Computed values

Task: estimate the DFT (r2SCAN) result for polar orthorhombic (Pca21) Hf0.5Zr0.5O2 with Lu on 6.25% of the cation sites and compensating vacancies on 1.56% of the O sites ((001) film at -2% biaxial strain, one quasi-random Hf15Zr15Lu2O63 cell) (remark: not checked against measurements).
Answer: computed energy band gap (counting any defect levels) 3.9 eV

Q: What does r2SCAN-D4//ωB97X-D3(BJ) give for the gas-phase dissociative ionization e⁻ + C2F2 → C2F + F⁺ + 2 e⁻ (parent molecule: difluoroacetylene)?
A: The thermodynamic threshold (T = 0 K) is 22.73 eV.

Q: What does transition-state theory on r2SCAN-D4//PBE0-D3(BJ) give for the gas-phase reaction ZnMeEt → ZnHMe + C2H4 (remark: not checked against measurements)?
A: The log10 of the high-pressure-limit rate constant in s⁻¹ at 200 °C is -6.7, the log10 of the high-pressure-limit rate constant in s⁻¹ at 300 °C is -3.2 and the log10 of the high-pressure-limit rate constant in s⁻¹ at 400 °C is -0.7.

Q: What does optB88-vdW//rev-vdW-DF2 give for Al(C2H5)(EtCp) adsorbed on Al/Co-terminated CoAl(110) (remark: the same calculation in rev-vdW-DF2 missed its lab check; the program warned about an electronic state)?
A: The E_f [reference phases: Al(s), CH4(g), H2(g)] is 5.36 eV.

Q: What does optB88-vdW//rev-vdW-DF2 give for the reaction SiIN(CH3)2* → N(CH3)2* + SiI* on Si-terminated ZrSi2(021) (axes c < a < b) (remark: the same calculation in rev-vdW-DF2 missed its lab check)?
A: The E_a from the adsorbed reactant is 0.43 eV.

Q: What does hybrid DFT (HSE06) give for the H_i-Al_Hf complex in monoclinic HfO2 (P2_1/c) (in its lowest form at each charge) (remark: not checked against measurements)?
A: The relaxation volume of the defect with charge 0 is -2.1 Å^3, the formation energy sensitivity to equibiaxial tensile strain in the (001) plane for the defect with charge 0, ∂E_form/∂ε is 144 meV/% and the ∂E_form/∂ε for [100] uniaxial loading with free lateral relaxation, tensile strain positive, charge 0 is 8 meV/%.

Task: estimate the r2SCAN + Landauer transport result for the Co-doped (10-12)[1-210] symmetric tilt grain boundary in hcp Ru (substituting for Ru, 1.46 solute atoms per nm²) (remark: this method missed its lab check on pure metals' clean boundaries; what a magnetic solute adds depends strongly on the functional; the functionals differ on the solute's moment; may not be converged).
Answer: added area-specific resistance vs. the undoped boundary -0.019 fΩ m², resistance-area product 0.525 fΩ m², mean electron reflectivity 47.8 % and Landauer–Büttiker conductance per unit area 0.9105 ×10¹⁵ S/m²

Q: What does r2SCAN molecular dynamics give for the recoil ejection of Ge from the surface of clean Ge(100)-p(2×2) with buckled dimers (kick along the outward normal to the Ge atom, which has 4 Ge-Ge bonds to the surface and lies 1.62 Å below the highest atom, 1.28 nm² cell at 0 K, one trajectory after a recoil of 9.06 eV)?
A: The mag. moment on the Ge (atomic spheres, 102.8 fs) is 0.33 Bohr magnetons, the mag. moment on the Ge (atomic spheres, 125.41 fs) is 0.54 Bohr magnetons, the mag. moment on the Ge (atomic spheres, 152.13 fs) is 0.68 Bohr magnetons, the mag. moment on the Ge (atomic spheres, 189.4 fs) is 0.72 Bohr magnetons and the mag. moment on the Ge (atomic spheres, 237.26 fs) is 0.74 Bohr magnetons.

Q: What does rev-vdW-DF2 give for the reaction MoOCl4* + Zn* → MoOCl3* + ZnCl* on Mo(110) precovered with 14.3 Zn per nm² (1.12 nm² cell) (remark: the barrier may be too low, as DFT didn't follow the whole path; DFT didn't follow the whole path)?
A: The Mo-Cl separation at the saddle point for the dissociating bond is 2.46 Å, the length of the forming Cl-Zn bond in the transition state is 2.68 Å, the magnitude of the imaginary vibrational wavenumber at the saddle point, slab kept rigid is 16 cm⁻¹, the net atomic Bader charges summed over the adsorbate in the transition state is -1.01 e and the ZPVE correction to the forward barrier height is -0.02 eV.

Task: estimate the PBE0-D3(BJ)//ωB97X-D3(BJ) result for the gas-phase dissociative electron attachment e⁻ + SO2Cl → SOCl + O⁻ (remark: not checked against measurements).
Answer: thermodynamic threshold (T = 0 K) 2.26 eV

Task: estimate the rev-vdW-DF2//r2SCAN+rVV10 result for the removal of one surface atom as SnF4(g) on hydroxylated rutile SnO2(110), with 4.7 terminal OH and 4.7 bridging OH per nm², after replacing 9.3 OH per nm² by F (1.29 nm² cell) (remark: not checked against measurements; an upper bound; sensitive to the slab's thickness).
Answer: energy of removal at the most favourable site found, using surface ligands where any are needed 5.96 eV

Task: estimate the RPBE result for an isolated W adatom on W(110) with in-surface Mn at a concentration of 1/4 ML (remark: not checked against measurements; the added element's arrangement is assumed).
Answer: activation energy for adatom hopping along the easiest direction 1.234 eV and exchange-mechanism migration barrier of the adatom at the surface 2.274 eV

Q: What does RPBE-D3//r2SCAN+rVV10 give for Sn(NMe2)4 adsorbed on bare monoclinic ZrO2(-111) (coverage 0.75 per nm², intact) (remark: not checked against measurements)?
A: The ΔE_ads (negative means binding) is -2.63 eV.

Q: What does DFT (r2SCAN) give for an O vacancy in amorphous In-Ga-Zn oxide (In:Ga:Zn = 5:1:3) (168-atom sample no. 2, Fermi level at the conduction band minimum, against ½O2) (remark: a learned potential made the glass; not checked against measurements)?
A: The site-minimum formation energy, charge +2 is 1.34 eV and the site-minimum formation energy, charge 0 is 2.52 eV.

Q: What does DFT (r2SCAN) give for a Ga atom (bonded to 4 O; 3.58 Å from the defect) at an O vacancy holding two H (charge +2; as one H on metal and a hydroxyl; the missing O was bonded to 1 Ga and 3 Zn; nearest metals Ga at 1.8 Å, Zn at 2.1 Å, Zn at 2.3 Å, Zn at 2.8 Å and Zn at 3.3 Å) in amorphous oxide with a metal composition of In:Ga:Zn = 1:3:6 (remark: such values missed their lab check; a learned potential made the glass; the structure isn't a minimum in HSE06)?
A: The quadrupole interaction constant C_Q of the ⁷¹Ga nucleus is -14.9 MHz and the quadrupole asymmetry parameter η is 0.52.

Task: estimate the PBEsol ΔSCF on r2SCAN+rVV10 geometries result for a Hf atom (in C7H13HfN2; bonded to 2 N and 5 C, and to O of the surface) of the adsorbed product of the step O-Hf(C5H5)(NMe2)2* + NH3 → O-Hf(C5H5)(NH2)(NMe2)* + HNMe2 (earlier: HfCp(NMe2)3 binds at O-H and loses NMe2 as HNMe2) on α-cristobalite SiO2(101) with 4.9 single silanols per nm² (coverage 0.61 per nm²) (remark: its lab check passed, but had no case like this; its calibration, in a metal, may not carry over; the product may have lower forms; less sure for a transition metal in a compound).
Answer: E_B(Hf 4f7/2) (adsorbate-free surface E_vac = 0, calibrated to one experimental line) 21.42 eV

Q: What does TASK on r2SCAN geometries give for the F-43m SiGe host with bismuth incorporated at 1.56% of the silicon lattice positions (3.7×10²⁰ cm⁻³) (ordered alloy, periodic array of neutral dopants, at the undoped r2SCAN lattice, no spin-orbit coupling) (remark: not checked against measurements)?
A: The number of free electrons per dopant atom is 1.

Q: What does DFT (r2SCAN) give for interstitial H near the interfaces of the HfO2/SiO2 stack on Si(001) (0.2 Å into the amorphous SiO2 from interface 1, the upper (001) face of Si against SiO2, bonded to 2 Si at charge +1, bonded to 1 Si at charge -1, Fermi level at the VBM of Si, against H2 molecules) (remark: one site in one model; its depth differs with its charge; not checked against measurements)?
A: The defect formation energy in charge state +1 is 0.60 eV.

Q: What does r2SCAN+rVV10 give for initially bare AlN(10-10), after adsorbing 1.1 HBr per nm² (0.93 nm² cell)?
A: The vacuum level offset between the modified and unmodified surfaces (modified minus unmodified), referenced to the bulk-like region of the slab is 0.60 eV.

Task: estimate the transition-state theory with Eckart tunneling on PW6B95-D3(BJ)//ωB97X-D3(BJ) result for Co(CH2CHCH2)(CO)3 + SiH2Cl2 → CoCl(CO)3 + SiH2ClCH2CHCH2 (gas-phase ligand exchange) (remark: not checked against measurements; needs a change of spin, so may be far slower).
Answer: log10 of the high-pressure-limit rate constant (cm³ molecule⁻¹ s⁻¹) for the triplet pathway at 100 °C -28.3, log10 of the high-pressure-limit rate constant (cm³ molecule⁻¹ s⁻¹) for the triplet pathway at 200 °C -25.1, log10 of the high-pressure-limit rate constant (cm³ molecule⁻¹ s⁻¹) for the triplet pathway at 300 °C -23.0 and log10 of the high-pressure-limit rate constant (cm³ molecule⁻¹ s⁻¹) for the triplet pathway at 400 °C -21.5

Task: estimate the r2SCAN+rVV10//rev-vdW-DF2 result for the CH adsorbate layer on the mixed Ni–Si termination of NiSi(010) (axis convention b < a < c) (1.16 nm² cell) (remark: not checked against measurements; the surface itself rearranges).
Answer: adlayer formation energy per adsorbate at 8.7/nm², with gaseous CH4 and H2 as reference states 1.43 eV, adlayer formation energy per adsorbate at 10.4/nm², with gaseous CH4 and H2 as reference states 1.60 eV and adlayer formation energy per adsorbate at 13.9/nm², with gaseous CH4 and H2 as reference states 1.81 eV

Q: What does DFT (r2SCAN) give for an O atom (bonded to 1 Ti at 1.70 Å and 1 Al at 1.84 Å with an angle of 172°; 1.9 Å into the amorphous Al2O3 from the electrode's outer plane) in a stack of TiN(001)/a-Al2O3/TiN(001) (+5.2 O/nm²) (remark: one small model of the interface; the stack has a lower, rebuilt form)?
A: The Bader partial charge q of oxygen (ground state) is -1.18 e and the core-hole-induced increase in on-site electron occupation for bands within about 1 eV of E_F is -0.01.

Q: What does PBEsol ΔSCF on r2SCAN+rVV10 geometries give for an O atom (bonded to Al and 2 Ru of the surface) of reacted N2O (split into N2 (on Ru) and O (on Al and Ru)) on clean RuAl(110) (coverage 1.00 per nm²) (remark: its lab check passed, but had no case like this; other products may be lower)?
A: The O 1s binding energy (referenced to the Fermi level, calibrated to one measured line) is 530.13 eV.

Q: What does TASK on r2SCAN+rVV10 geometries give for 2H-MoTe2 (P63/mmc) with a substitutional P_Te density of 5.4×10²⁰ cm⁻³ (2.08% of the Te sublattice) (bulk layered crystal, periodic array of neutral dopants, at the undoped r2SCAN+rVV10 lattice, no spin-orbit coupling) (remark: not checked against measurements; its carriers are neither clearly free nor bound)?
A: The shift of the conduction band minimum on doping, referenced to the host atomic cores is 0.035 eV, the Bloch spectral weight of the CB edge is 96 %, the percentage contribution of phosphorus to the conduction band minimum (CBM) is 0.2 % and the CBM spin splitting (minority − majority) is 0.020 eV.